Simulation summary

Q: What does r²SCAN give for Ru on Ti's site in rutile TiO2 (P42/mnm) (net spin 2 μB at charge +2 and 3 μB at charge +1) (remark: depends on the cell's size; the host itself traps this carrier about as well; this method missed its lab check)?
A: The ε(+2/+1) − E_v is 0.14 eV and the E_c − ε(+2/+1) is 2.07 eV.

Task: estimate the PBEsol result for the band of the Si-O stretch of OH bonded to Si (mixed with the bend of OH bonded to Si; the higher in wavenumber of 2 such; one mode per cell) at the reacting site before the step O-H* + O-Ru(C5H5)* → (O)2Ru* + CpH (earlier: RuCp2 binds at O-H and loses Cp as CpH) on amorphous SiO2 surface carrying 4.1 × 10¹⁴ OH/cm² (cell area 1.5 nm²) (remark: such values missed their lab check in r2SCAN+rVV10; one small patch, and a learned potential made the glass).
Answer: harmonic wavenumber 1039 cm-1

Task: estimate the HSE06-D3(BJ)//r²SCAN+rVV10 result for the etch step HF(g) → F (on 1 Ta) + H (on 1 OH) (HF splitting its H-F bond, starting over Ta and O) on noncrystalline Ta2O5 surface with 4.7 OH per 100 Å² (1.27 nm² surface cell) (remark: one patch of a glass that a learned potential made; the surface is metastable, as it has a lower form).
Answer: calculated E_gap (thin slab, incl. surface states, before reaction) 4.80 eV, vacuum-aligned HOMO level of the starting slab -7.42 eV, vacuum-referenced lowest unoccupied eigenvalue of the slab prior to the step -2.62 eV, calculated transition-state bandgap of the thin slab with surface states 4.80 eV and calculated E_gap (thin slab, incl. surface states, products adsorbed) 4.80 eV

Task: estimate the r²SCAN result for Os on Pt's site in PtAl2 (Fm-3m) (remark: not checked against measurements).
Answer: solution energy of Os relative to bulk Os and bulk Pt 2.26 eV

Q: What does HSE06 ΔSCF on r²SCAN geometries give for O_S–Ti_Mo in 2H-moly disulfide (P6_3/mmc) (2H polytype, at the measured lattice, charge -2, atom: O with 1 Ti at 2.02 Å and 2 Mo at 2.06 Å, part of the defect) (remark: such values missed their lab check)?
A: The O 1s core-level binding energy shift relative to substitutional O on the S site in charge state 0 is -1.32 eV.

Q: What does optB88-vdW//rev-vdW-DF2 give for dissociation of adsorbed COOH into adsorbed CO and OH on the (101) surface of θ-CuAl2, Al/Cu-terminated (remark: not checked against measurements)?
A: The Δ_rE for separately adsorbed species is -0.52 eV.

Task: estimate the r²SCAN result for an O atom (bonded to 1 In, 1 Ga and 1 Zn; 3.24 Å from the defect) at an O vacancy holding one H (charge -1; as H on metal; the missing O was bonded to 3 In and 1 Zn; nearest metals In at 1.9 Å, Zn at 2.2 Å, In at 2.3 Å, In at 2.5 Å and Ga at 3.2 Å) in amorphous indium gallium zinc oxide with an atomic ratio of In:Ga:Zn = 4:1:1 (remark: such values missed their lab check; a learned potential made the glass; it may ionize in a larger cell; metals trap two of the electrons, and in HSE06 such forms are almost never as stable as charge +1).
Answer: ¹⁷O quadrupole coupling C_Q (eQV_zz/h) 5.07 MHz and electric field gradient asymmetry parameter 0.43

Task: estimate the DD-r²SCAN result for Si_N–Ti_Si in β-trisilicon tetranitride (most stable configuration of each charge state) (remark: the supercell may bias an open shell's anisotropy; not checked against measurements).
Answer: biaxial strain coefficient of the formation energy, (001) plane, tensile strain positive, charge state q = 0 -351 meV/%, dE_f/dε for uniaxial stress ∥ [100] (ε > 0 in tension, q = 0, min. over orientations) -128 meV/% and strain derivative of the defect formation energy for uniaxial stress along [100] (tensile strain positive), charge state 0, maximum over defect orientations -86 meV/%

Task: estimate the r²SCAN result for tungsten monocarbide (P-6m2) (WC structure, sheared on (0001) along [1-100] with a constant superimposed hydrostatic tensile stress of 2 GPa, otherwise relaxed, stress and strain measured from the prestressed state).
Answer: separation of the tungsten–carbon neighbours most extended by the load when sheared to 0% strain 2.203 Å, separation of the tungsten–carbon neighbours most extended by the load when sheared to 1.4% strain 2.218 Å, separation of the tungsten–carbon neighbours most extended by the load when sheared to 3.5% strain 2.244 Å, separation of the tungsten–carbon neighbours most extended by the load when sheared to 7% strain 2.291 Å, separation of the tungsten–carbon neighbours most extended by the load when sheared to 10.5% strain 2.352 Å and separation of the tungsten–carbon neighbours most extended by the load when sheared to 12.2% strain 2.392 Å

Task: estimate the r²SCAN result for Hf_V in vanadium(III) nitride (P-6m2) (remark: not checked against measurements).
Answer: solution energy of Hf relative to bulk Hf and bulk V 0.97 eV

Q: What does r²SCAN with semicore states give for an O atom (bonded to 4 In at 2.07 to 2.33 Å) in amorphous indium gallium zinc oxide with an atomic ratio of In:Ga:Zn = 2:1:1 (quenched structure 8, no defects) (remark: such values missed their lab check; a learned potential made the glass; the sign means little, as η is near 1)?
A: The ¹⁷O quadrupole coupling C_Q (eQV_zz/h) is -1.20 MHz.

Task: estimate the DD-RSH-CAM result for Mg_i in BiSbTe3 (P2/m) (ordered alloy).
Answer: r_min(Mg–Te), charge state q = +2 2.92 Å

Q: What does DD-RSH-CAM give for Co_Zn in inverse spinel dizinc stannate (P4_122) (substitutional site 4a, coordination number 6 with O ligands, mean bond length at the site 2.13 Å) (remark: this charge state isn't settled)?
A: The r_min(Co–O), charge state q = +2 is 1.93 Å, the cobalt displacement from the lattice site in the +2 charge state is 0.15 Å, the r_min(Co–O), charge state q = +1 is 1.97 Å, the cobalt displacement from the lattice site in the +1 charge state is 0.06 Å, the r_min(Co–O), charge state q = 0 is 2.08 Å and the cobalt displacement from the lattice site in the 0 charge state is 0.05 Å.

Q: What does DD-PBE0 on HSE06 geometries give for La on Zr's site next to a vacancy of O in ZrSiO4 (I41/amd) (charge -2, spin 1/2, about Cs symmetry, nucleus: O with 1 Si at 1.72 Å and 2 Zr at 2.08 to 2.21 Å, 4.37 Å from the atom with the most spin, mean of 2 alike)?
A: The isotropic hyperfine parameter a for ¹⁷O is -21.8 MHz, the electron–nuclear dipolar coupling constant T for ¹⁷O (A∥ = A_iso + 2T) is -1.91 MHz and the Voronoi spin population of the atom is 0.016 electrons.

Task: estimate the LAK on r²SCAN geometries result for an O atom (bonded to 2 Ga and 1 Zn; 3.57 Å from the defect) at an O vacancy (charge 0; the missing O was bonded to 1 In, 2 Ga and 1 Zn; nearest metals Ga at 1.8 Å, In at 1.8 Å, Zn at 2.5 Å, Ga at 2.5 Å and Ga at 3.5 Å) in amorphous indium gallium zinc oxide with an atomic ratio of In:Ga:Zn = 3:2:1 (remark: such values missed their lab check; a learned potential made the glass).
Answer: ¹⁷O quadrupole coupling C_Q (eQV_zz/h) 3.44 MHz

Task: estimate the rev-vdW-DF2 on r²SCAN+rVV10 geometries result for the reaction Se-Se + HF → Se-F + H-Se of one molecule with one Se-Se bond in As2Se3 in the amorphous state (one 2.33 Å bond taken as representative, with the attacked Se bonded to 1 Se and 1 As and the leaving Se bonded to 1 Se and 1 As at an angle of 103° to the bond) (remark: barely checked against measurements; a learned potential made the glass; probably about 0.2 eV too low, to judge by coupled cluster on molecules; the highest of 2 saddles).
Answer: saddle-point energy (isolated molecule + pristine glass taken as zero) 1.63 eV and activation energy relative to the molecule's lowest-energy state next to the bond 2.07 eV

Task: estimate the ωB97M-V/SMD//B3LYP-D4 result for the aqueous cleavage of the Ge-Se bond of GeH2(OH)-SeGeH3 (a cluster model of GeSe) by HF (3 further explicit waters, etchant at 1 mol/L, associative path) (remark: this method missed its lab check).
Answer: electronic energy ΔE of the prereaction complex referenced to the free reactants -36.3 kJ/mol, electronic energy of the first transition state (Ge–F bond formation with 2 hydrogen transfers) with respect to the isolated reactants 0.6 kJ/mol, electronic energy change on forming the intermediate adduct from the isolated reactants -7.3 kJ/mol, second-step (Ge–Se bond scission) transition-state electronic energy relative to the reactants at infinite separation 5.6 kJ/mol and electronic energy of the product complex relative to the isolated reactants -9.9 kJ/mol

Q: What does r²SCAN+rVV10//rev-vdW-DF2 give for the loss of one O atom from adsorbed O3 to the Rh(211) surface, leaving O2* and O*, at a CH2CHCH2 precoverage of 2.8 per nm² (surface cell area 1.07 nm²) (remark: not checked against measurements; an adsorbed state may be short-lived; it may split as it lands; the layer rearranges into a higher form than its reference, and a lower one may exist; the slab's lower magnetic state isn't used)?
A: The Δ_rE for separately adsorbed species is -2.59 eV.

Task: estimate the PBEsol at r²SCAN's lattice result for Sc on Hf's site next to interstitial H in HfO2 (Pca21) (charge -2, C1 symmetry, local vibrational mode: the 3rd highest of 3).
Answer: harmonic wavenumber 1043 cm-1

Task: estimate the r²SCAN+rVV10 with HSE06 band edges result for Re_Al in zinc blende aluminium antimonide (remark: such peaks were too low in GaN).
Answer: luminescence peak if a centre of charge +1 captures an electron radiatively 1.27 eV

Q: What does RPBE//rev-vdW-DF2 give for the reaction Ir(acac)(CO)2* → Ir(CH3C(O)CC(CH3)O)(CO)2* + H* on Ir(211) precovered with 1.6 acac per nm² (1.82 nm² cell, acac: acetylacetonate) (remark: the layer rearranges into a higher form than its reference, and a lower one may exist; the layer has a lower arrangement that the search missed; the search may have missed a lower arrangement of the layer)?
A: The reaction barrier measured from the adsorbed reactant is 0.18 eV.

Task: estimate the B3LYP-D4/C-PCM with no outer waters result for the aqueous species Ni(C2H2N3)(C2H3N3)(H2O)4⁺ (octahedral, triplet, ligand bound by 2 ring N, protonated at ring N; ligand, in any protonation state: 1,2,4-triazole).
Answer: shortest bond length from Ni to the ligand's ring N 2.030 Å, longest bond length from Ni to the ligand's ring N 2.057 Å, shortest Ni–OH2 bond length 2.126 Å and d_max(Ni–OH2) 2.136 Å

Q: What does r²SCAN molecular dynamics give for the recoil ejection of ZnF from the surface of rearranged form of fluorinated wurtzite ZnO(10-10), with F (kick along the outward normal to the group ZnF as a whole with ligands that it shared with its neighbours, which has 3 Zn-F, 1 Zn-O and 1 F-Zn bonds to the surface and whose Zn lies 1.34 Å below the highest atom, 1.34 nm² cell at 0 K, one trajectory after a recoil of 6.119 eV, the departing fragment being the kicked atoms with any ligands that hung on them, less any that have broken away) (remark: may be off, as the trajectory didn't conserve energy well)?
A: The KE_⊥ of the departing fragment at 15.28 fs is 4.67 eV, the KE_⊥ of the departing fragment at 32.36 fs is 3.15 eV, the KE_⊥ of the departing fragment at 53.36 fs is 2.30 eV, the KE_⊥ of the departing fragment at 74.36 fs is 1.72 eV, the KE_⊥ of the departing fragment at 104.36 fs is 0.91 eV and the KE_⊥ of the departing fragment at 146.36 fs is 0.38 eV.

Q: What does DD-PBE0 on HSE06 geometries give for N_O–v_In in bixbyite diindium trioxide (Ia-3) (charge +1, spin 1/2, on the In site with 6 O at a mean 2.19 Å, about C1 symmetry, nucleus: In with 6 O at 2.11 to 2.39 Å, 3.55 Å from the atom with the most spin) (remark: this charge is never the stable one)?
A: The C_Q(¹¹⁵In) is 268 MHz and the Voronoi spin population of the atom is 0.002 electrons.

Q: What does HSE06 give for substitutional Ga on the As site near the interface of Al2O3 on In0.5Ga0.5As(110) (site 3.1 Å inside In0.5Ga0.5As from interface 1, where the upper (110) face of In0.5Ga0.5As meets Al2O3, with 2 Ga and 2 In nearest neighbours) (remark: one site in one model; one charge is only metastable; this method missed its lab check; includes rebonding)?
A: The ΔQ = (Σ m_i ΔR_i²)^½ between charge states 0 and -1 is 17.7 amu^½ Å.

Task: estimate the r²SCAN+rVV10 result for the reaction Si-O + CH3OH → Si-OCH3 + H-O of one molecule with one Si-O bond in amorphous SiOCN with 11% H (modelled as Si40O40N18C10H14) (mean over 3 typical bonds) (remark: barely checked against measurements; the glass is a bond-switching model; probably about 0.2 eV too low, to judge by coupled cluster on molecules; at some sites the attacked bond doesn't fully break; at some sites a higher saddle may lie on the way).
Answer: saddle-point energy (isolated molecule + pristine glass taken as zero) 2.18 eV and activation energy relative to the molecule's lowest-energy state next to the bond 2.79 eV

Task: estimate the RPBE at r²SCAN's lattice result for C_O–Y_Zr in hafnium zirconate (Pc) (polar o-phase, alternating Hf/Zr (001) layers, q = +2, 4-coordinate O site, defect point group C1).
Answer: mean C–O distance (defect C to 2 O neighbours) 1.399 Å

Q: What does harmonic transition-state theory on optB88-vdW//rev-vdW-DF2 give for the reaction WH2Cp2* → WH2(cyclo[CCHCHCHCH])(Cp)* + H* on W(110) (remark: the same calculation in rev-vdW-DF2 missed its lab check on barriers; an adsorbate's ring lies on the surface, and has nearly left its metal; it probably has a faster way to split)?
A: The 200 °C forward rate constant, log10(k/s⁻¹) is 6.4, the 300 °C forward rate constant, log10(k/s⁻¹) is 7.7, the 400 °C forward rate constant, log10(k/s⁻¹) is 8.6 and the base-10 logarithm of the per-site reverse rate constant in s⁻¹ at 300 °C and unit coverages is -0.2.

Task: estimate the r²SCAN result for Mg solute at the Rh(111)∥bcc-Ta(110) CSL interface (lowest-energy site, 1 solute per 0.75 nm², 6:5 coincidence of surface cells, 19.5° rotation, Ta strained -0.4% and -2.4%) (remark: an idealized interface, with no sites tried inside the Ta).
Answer: shortest Mg-Rh distance from the solute 2.68 Å, net Bader charge of the Mg solute 1.61 e and Voronoi volume of the Mg solute 14.3 Å3

Q: What does r²SCAN give for V_Ge near the interface of HfO2/SiO2 on Si0.5Ge0.5(001) strained to Si (1.7 Å into the Si0.5Ge0.5 from interface 1, the upper (001) face of Si0.5Ge0.5 against SiO2, at a site bonded to 4 Si, Fermi level at the VBM of Si0.5Ge0.5, against Ge) (remark: one site in one model; the defect moves or rebonds away from this site; not converged with the cell's size; not checked against measurements)?
A: The E_f (q = +1) is 3.50 eV.

Task: estimate the ωB97X-D3(BJ) result for the transition state of the gas-phase ligand exchange Nb(N(CH3)2)5 + BH3 → NbH(N(CH3)2)4 + BH2N(CH3)2 (singlet path, step 2 of 2).
Answer: magnitude of the imaginary vibrational frequency 139 cm-1 and total Hirshfeld charge of the reactant 1 fragment 0.22 e

Q: What does DLPNO-CCSD(T)/CBS//B3LYP-D4 plus ωB97M-V/SMD solvation give for H3PO4-mediated Si–N bond cleavage in the Si(NH2)3-NH2 cluster model of SiN_x in water (1 extra explicit H2O, 1 M etchant, associative mechanism) (remark: this method missed its lab check)?
A: The G(reactant complex) − G(separated reactants) at 25 °C is -21.5 kJ/mol, the ΔG‡(TS1) vs. separated reactants (Si–O formation + H transfer, 25 °C) is -0.5 kJ/mol, the Gibbs free energy of the intermediate (adduct) relative to the separated reactants at 25 °C is -90.0 kJ/mol, the G(TS2) − G(separated reactants) for the Si–N bond-breaking step at 25 °C is -48.9 kJ/mol and the ΔG of the product complex vs. separated reactants (25 °C) is -125.0 kJ/mol.